Calculations on Sr2LuAsO6 [C2/m] with revTPSS yield a calculated minimum direct band gap of 3.750 eV.